First-principles data

The Y-Si pair (YZr–SiZr) in monoclinic zirconia (P2_1/c, No. 14) (C1 geometry, q = -1) was studied in HSE06 at r²SCAN's lattice, where its average Si–O bond length over 4 bonds to the defect Si equals 1.651 Å. The etch step Cl2(g) → Cl (on a further Ge) + Cl (on a further Si), with the surface's Ge-Si parted (the first reaction of Cl2 near the Si-Ge dimer bond of (*GeH)(*Si)2SiH) on (100) surface of Si0.5Ge0.5 in the 2×1 reconstruction with one H at each end of every dimer (at a site with one Si that starts bonded to H at 1.49, Si at 2.35, Si at 2.36 and Ge at 2.46 Å, 1.22 nm² cell) was studied in transition-state theory on HSE06-D3(BJ)//r²SCAN+rVV10 (remark: r2SCAN+rVV10 missed its lab check on barriers; a lower path may exist; another bond may react more easily; one random arrangement of the alloy), where its log₁₀[r(1 Torr, 25 °C)/s⁻¹] for reaction from the gas phase (r per free site) equals -3.1, its log₁₀[r(1 Torr, 250 °C)/s⁻¹] for reaction from the gas phase (r per free site) equals -0.8, its log₁₀[r(1 Torr, 600 °C)/s⁻¹] for reaction from the gas phase (r per free site) equals 0.6, its log10(k/s⁻¹) for barrier crossing from the adsorbed state at 25 °C equals 2.9, its log10(k/s⁻¹) for barrier crossing from the adsorbed state at 250 °C equals 6.7 and its log10(k/s⁻¹) for barrier crossing from the adsorbed state at 600 °C equals 8.7. Within HSE06 + one-dimensional multiphonon theory, the vacancy-Lu pair (VO–LuHf) in monoclinic hafnium oxide (P2_1/c, No. 14) (3-fold Hf-coordinated O site, mean distance 2.08 Å, total magnetic moment 0 μB for q = -1 and 1 μB for q = -2) (remark: the pair isn't bound at some charges; such values missed their lab check badly, and real capture can be far faster) is found to have a σ_n(T = 300 K) for direct multiphonon capture of an electron at a defect of charge -1 of 8.9e-19 cm², a σ_n(T = 150 K) for direct multiphonon capture of an electron at a defect of charge -1 of 2.4e-20 cm², a σ_n(T = 450 K) for direct multiphonon capture of an electron at a defect of charge -1 of 5.1e-18 cm², a C_n (300 K, direct multiphonon capture, defect charge q = -1 before capture) of 8.4e-12 cm³/s and a thermal activation energy of σ_n near 300 K, electron capture at q = -1 of 0.12 eV. Within hybrid DFT (HSE06), (CO)_S defect in isolated 1L 1T-SnS2 (remark: not checked against measurements) is found to have a formation energy when neutral (from graphite, O2 gas and α-S) of 1.00 eV. Within DFT (r2SCAN), the 24 In atoms in amorphous In-Ga-Zn-O (In:Ga:Zn = 2:1:3) (quenched sample no. 7, free of defects) (remark: such values missed their lab check, which had only other elements; a learned potential made the glass) is found to have an overall mean magnitude of the ¹¹⁵In NMR quadrupolar coupling C_Q of 207 MHz, a mean abs(C_Q) of ¹¹⁵In (13 sites, In–O CN = 5) of 224 MHz and a mean abs(C_Q) of ¹¹⁵In (11 sites, In–O CN = 6) of 187 MHz. a single Sb adatom on Al(110) was studied in DFT (PBEsol) (remark: not checked against measurements), where its adatom adsorption energy E_ads (gas-phase atom as zero, negative if bound) equals -4.060 eV. SiF4 on Mo3Si(110) with Si termination and an F precoverage of 14.8 per nm² (1.35 nm² surface supercell) was studied in rev-vdW-DF2 (remark: the surface itself rearranges; the layer rearranges into a lower form than its reference; may include a further rebuilding of the surface), where its maximum F-Si bond length within the adsorbate equals 1.58 Å. Within PBEsol on HSE06 geometries, the S-Li pair (SO–LiGa) in monoclinic gallium oxide (charge -1, spin 1/2, on the Ga site with 4 O at a mean 1.84 Å and the O site with 3 Ga at a mean 1.91 Å, about Cs symmetry, nucleus: Ga with 4 O at 1.79 to 1.88 Å, 3.36 Å from the atom with the most spin, mean of 2 alike) (remark: this charge is never the stable one) is found to have a nuclear quadrupole coupling constant (NQCC) of gallium-69 of 22.0 MHz and a site spin magnetisation (Voronoi-cell integration) of -0.001 electrons. an O vacancy near the interface of orthorhombic Hf0.5Zr0.5O2(100) on amorphous Al2O3 (2.3 Å into the amorphous Al2O3 from interface 1, total charge +1, reaction: H in the O vacancy → the vacancy + H on a nearby anion) was studied in r²SCAN + harmonic transition-state theory (remark: one path at one site in one model; the products have a lower arrangement; only H's modes are counted; no tunnelling; not checked against measurements), where its KIE (k_H/k_D) of the reverse reaction at 125 °C equals 4.2 and its KIE (k_H/k_D) of the reverse reaction at 400 °C equals 2.4. Within DFT (r2SCAN), an In atom (bonded to 5 O; 3.74 Å from the defect) (the higher in shift of 2 such) at an O vacancy holding two H (charge 0; as two H on metals; the missing O was bonded to 2 In and 1 Ga; nearest metals Ga at 1.9 Å, In at 2.0 Å, In at 2.1 Å, In at 3.4 Å and In at 3.8 Å) in amorphous In-Ga-O with In:Ga = 2:1 (remark: not checked against measurements; a learned potential made the glass; the structure isn't a minimum in HSE06; includes a lasting rearrangement of the glass; with the core hole its sign may differ) is found to have an In 1s binding energy shift without final-state effects, relative to the In average in the defect-free film of 0.16 eV and an initial-state indium 1s core-electron binding energy minus that of the same atom without the defect of -0.11 eV. Within DFT (PBEsol), perfect face-centred cubic Cu (T = 0 K, pulled ⊥ (553), fixed transverse lattice, no shear, minimal cell (no slip possible), σ > 0 in tension) is found to have a normal component of stress at 0% extension of 0.0 GPa, a normal component of stress at 3% extension of 7.1 GPa, a normal component of stress at 6% extension of 12.7 GPa, a normal component of stress at 9% extension of 17.1 GPa, a normal component of stress at 12% extension of 20.3 GPa and a normal component of stress at 15% extension of 22.6 GPa. Within harmonic transition-state theory on RPBE//rev-vdW-DF2, the reaction CH3CH(CH3)OH* → CH3CH(CH2)OH* + H* on Ir(111) precovered with 2.5 Me-amd per nm² (1.61 nm² cell, Me-amd: N,N'-dimethylacetamidinate) (remark: may be too fast, as any rise to the separated fragments isn't counted; the reactant is unbound in this method, so this means little) is found to have a log10 of the forward rate constant in s⁻¹ at 200 °C of -0.7, a log10 of the forward rate constant in s⁻¹ at 300 °C of 1.5 and a log10 of the forward rate constant in s⁻¹ at 400 °C of 3.1.